At the PBEsol level, the W_Al defect in aluminium nitride (q = +2, 1 unpaired spin) (remark: from a small supercell, whose images affect the defect strongly; the force constants are rough; sensitive to a small gap between the defect's levels) shows a smallest eigenvalue of the on-site force-constant matrix of W of 24.7 eV/Å², an intermediate principal value of the onsite force-constant tensor Φii of the tungsten atom of 33.2 eV/Å² and a largest eigenvalue of the on-site force-constant matrix of W of 36.7 eV/Å².